compound, space group, method, remark, formation energy from the elements [eV per atom]
CrFeB2, Amm2, GGA-PBEsol, -, -0.49
potassium tantalum ruthenium oxide K2TaRuO6, No. 225, HSE06 hybrid DFT, doubtful: it includes the strain energy of another functional's geometry, -1.94
vanadium molybdenum silicide V3MoSi2, No. 65, r2SCAN+SOC, doubtful: it includes the strain energy of another functional's geometry, -0.36
barium titanium tin selenide Ba2TiSnSe6, No. 225, mBEEF, -, -1.18